DFT results

NbMnSb in F-43m | r2SCAN | largest atomic magnetic moment 2.16 μ_B | saturation magnetization 0.21 T | magnitude of the spin polarization at the Fermi level 100 %
B2BeMn2 in Cmmm | r2SCAN | largest atomic magnetic moment 2.07 μ_B | saturation magnetization 0.00 T | magnitude of the spin polarization at the Fermi level 0.0 % | energy gain of the FM state over the most stable alternative spin configuration -77 meV per magnetic atom